formula  space group  method  remark  formation energy referenced to the C2/m phases of PbCdBr2I2 and SnCdBr2I2 [meV atom⁻¹]
SnPbCd2Br4I4  P-1  rev-vdW-DF2  doubtful: it includes the strain energy of another functional's geometry  0.089